Calculated properties

1. Nb3P2N2 [P-6m2]: DFT-r2SCAN B<sub>0</sub> 229 GPa
2. Hg<sub>2</sub>Cs [Imma, #74], (101) facet: DFT-r2SCAN meta-GGA (r2SCAN) adsorption energy for *H 0.29 eV, r2SCAN E<sub>ad</sub>(OH) -0.29 eV, ΔE(H*) − ΔE(OH*) computed with r2SCAN 0.58 eV
3. SnZnCuAgTe<sub>4</sub> [I-4, #82]: r2SCAN+rVV10 mass density 6.00 g/cc, energy relative to competing phases 25 meV atom⁻¹, cohesive energy (E<sub>coh</sub>) 3.02 eV per atom
4. La3BiO3 [C2/m]: DFT-r2SCAN total magnetic moment per atom 0.00 μ_B/atom
5. C6Cl6 [P21/c]: r2SCAN+rVV10 calculated energy band gap 3.53 eV
6. BeHg<sub>2</sub>Cu<sub>5</sub>Ge<sub>2</sub>Te<sub>10</sub> [I-4, #82]: DFT-r2SCAN mass density 6.46 g/cc, energy relative to competing phases 20 meV atom⁻¹, cohesive energy (E<sub>coh</sub>) 2.89 eV per atom, density of states at the Fermi level 0.23 per eV per atom
7. Co<sub>4</sub>EuKP<sub>4</sub> [Cmmm, #65]: DFT-r2SCAN (remark: the magnetic order is undecided) max. atomic moment 6.81 Bohr magnetons, magnetization 0.60 T, magnitude of the spin polarisation P at the Fermi energy 51 %, energetic preference for ferromagnetism over the lowest-lying alternative ordering 0.0 meV per magnetic atom
8. Ta<sub>3</sub>In<sub>2</sub>HSe<sub>6</sub> [P6<sub>3</sub>/mcm, #193]: DFT-PBEsol mass density 8.02 g/cc, energy relative to competing phases 37 meV atom⁻¹, density of states at the Fermi level 0.28 per eV per atom
9. KNaSbAsF<sub>10</sub> [P1, #1]: DFT-HSE06 calculated energy band gap 4.91 eV
10. Zr<sub>2</sub>Hf<sub>4</sub>N<sub>5</sub> [C2/m, #12]: DFT-r2SCAN total magnetic moment per atom 0.00 μ_B/atom
11. Nb<sub>5</sub>Si<sub>3</sub> [I4/mcm, #140], (211) facet: DFT-r2SCAN specific surface energy 2.63 J m⁻²
12. Pt<sub>7</sub>MgSr<sub>6</sub>F<sub>42</sub> [R-3, #148]: r2SCAN0 mass density 5.19 g/cc, energy relative to competing phases 30 meV atom⁻¹
13. HoVO4 [I41/a]: DFT-r2SCAN shear modulus μ 67 GPa, Young modulus 178 GPa
14. SnCa<sub>3</sub>O [P6<sub>3</sub>/mmc, #194]: DFT-HSE06 calculated direct gap E<sub>g</sub>^dir 1.04 eV, mass density 3.67 g/cc
15. In2TiO5 [Pnma]: r2SCAN+rVV10 calculated energy band gap 1.96 eV
16. V<sub>4</sub>Li<sub>3</sub>O<sub>12</sub> [P-1, #2], (001) facet: r2SCAN+rVV10 (remark: a learned potential puts a cut that couldn't be used 0.11 J/m² lower) VBM depth below vacuum (semi-local functional) 5.32 eV, EA (semi-local DFT) 4.05 eV
17. V3S [I-42m], (110) surface: DFT-r2SCAN specific surface energy 1.75 J m⁻²
18. Cu<sub>12</sub>Ni<sub>4</sub>Tb<sub>7</sub>CsSi<sub>14</sub>Sb<sub>2</sub> [P4mm, #99]: DFT-r2SCAN mass density 7.09 g/cc, energy relative to competing phases 15 meV atom⁻¹, density of states at the Fermi level 0.29 per eV per atom
19. AlKSe<sub>2</sub> [I4/mcm, #140]: DFT-r2SCAN shear modulus μ 18 GPa, Young modulus 45 GPa
20. PrNdF6 [P321]: r2SCAN, of the electrons alone, at long wavelengths refractive index 1.645, double refraction 0.015
21. VLiP [P4/nmm, #129]: DFT-r2SCAN B<sub>0</sub> 67 GPa
22. Pt<sub>2</sub>Rh<sub>12</sub>As<sub>7</sub> [R-3, #148]: DFT-r2SCAN total magnetic moment per atom 0.00 μ_B/atom
23. TiAs [P6<sub>3</sub>/mmc, #194], O<sub>i</sub> defect: LAK Δμ<sub>tot</sub> of the cell upon incorporation of a single O atom 0.00 Bohr magnetons
24. CuPt<sub>2</sub> [P-3m1, #164], (0001) facet: r2SCAN+rVV10 specific surface energy 1.52 J m⁻²